## near-interfacial V_O in an amorphous La2O3/SiO2 bilayer, both layers amorphous, 3.1 Å into the amorphous La2O3 from interface 1, at a site bonded to 4 La
r2SCAN meta-GGA results
remark: one site in one model; shallow levels aren't counted; a charge may be bound only by the small cell; a lower structure may be missing
stable charge with the Fermi level at the VBM of amorphous La2O3: 2 e
stable charge with the Fermi level at the CBM of amorphous La2O3: -1 e